Computed values

Formula & Case & Method & Remark & Energy of the transition state less that on the clean surface, both relative to the gas [eV] \\
\hline
the reaction Al(CH3)2Cl* → Al(CH3)Cl* + CH3* on Al/Sc-terminated Al3Sc(111) precovered with 16.4 Al per nm² & 1.16 nm² cell & r2SCAN+rVV10//rev-vdW-DF2 & the same calculation in rev-vdW-DF2 missed its lab check on clean surfaces' barriers; the saddle has no imaginary mode on a rigid slab; the surface itself rearranges; it binds differently on the clean surface & 0.03 \\